DFT (LDA) predicts that B20 CoSi (P213) (-1% uniaxial strain along [111]) has an E_strained − E_unstrained of 1.192 meV/atom and a uniaxial stress (tension positive) of -3.568 GPa.